We ran r2SCAN+rVV10 on the (10-10) facet of Ho-Er-Os compound HoErOs4 (P6_3mc, hexagonal) and found that its WF is 3.4 eV.
When titanium vanadium carbide (Ti2VC3) (Immm, orthorhombic) is calculated with r2SCAN, the ρλ figure of merit is 11.8 10⁻¹⁶ Ω m², the resistivity–mean free path product along the most favorable axis is 10.4 10⁻¹⁶ Ω m², the resistivity–mean free path product along the least favorable axis is 15.5 10⁻¹⁶ Ω m² and the current spin polarisation (positive for majority spin) is 0.00 %.
When ZnInGaON2 (Cc, monoclinic) is calculated with r2SCAN, the ρ is 6.33 g/cm³, the signed distance to the hull of all other phases (positive above) is 33 meV per atom and the cohesive energy is 3.96 eV atom⁻¹.
We ran r2SCAN+U+rVV10 on Cr18Si5O33(CH3)5(BO3) (R3, rhombohedral) and found that its atomic volume is 11 Å³ per atom.
When Fe4BP2 (I4/mcm) (compare: mixture) is calculated with LDA, the V0 (LDA) is 9.80 Å³ per atom, the E_form calculated within the LDA is -0.462 eV atom⁻¹ and the maximum local magnetic moment (LDA) is 0.44 μB.
We ran r2SCANh on yttrium silver gallium oxide (Y16AgGa15O48) (P-1, triclinic) and found that its ΔHf is -2.9 eV atom⁻¹.
When lanthanum actinium nitride (LaAcN2) (Pc, monoclinic) is calculated with HSE06, the calculated minimum direct energy gap is 1.22 eV and the calculated band gap with SOC is 1.03 eV.
We ran r2SCAN on the (101) facet of potassium copper tin telluride (KCuSnTe2) (Pnma, orthorhombic) and found that its IP is 3.5 eV.
When Sc3AsTe2 (C2/m) is calculated with r2SCAN, the surface energy γ of the lowest-energy face in its most stable termination is 0.50 J/m^2 and the work function ϕ of the energetically favoured termination of the easiest-to-form crystal face is 3.42 eV.
When CsPt3Ga4 (P4/mmm) is calculated with r2SCAN, the total magnetic moment per atom is 0.0 μB per atom.
We ran r2SCAN+rVV10 on the (331) facet of Sr-Pt compound Sr2Pt (Fm-3m, cubic) and found that its surface formation energy is 0.7 J/m^2.
When the (001) facet of LiHgCd3InTe2Se4 (P-42_1m, tetragonal) is calculated with r2SCAN, the surface formation energy is 0.2 J/m^2.
When SrV11As8O35 (P4, tetragonal) is calculated with r2SCAN+U (remark: the magnetic order is undecided), the total magnetic moment per atom is 0.0 μB per atom.
When the (01-11) facet of lanthanum aluminum titanium oxide (La5Al3Ti3O18) (P3, trigonal) is calculated with r2SCAN, the surface formation energy is 1.3 J/m^2.
When the Ni-In-Bi compound Ni3InBi (Pnma, orthorhombic) is calculated with HSE06, the atomic volume is 16 Å³ per atom.
We ran HSE06 on LuYO2(O2) (P21/m) and found that its calculated minimum direct energy gap is 5.89 eV.